Computed values

crystal, symmetry, method, lattice parameter a [angstrom], b [angstrom], cell parameter along the c axis [angstrom], angle β between lattice vectors a and c [degrees]
monoclinic NaV2O4, C2/c, LAK, 11.656, 5.842, 5.150, 109.09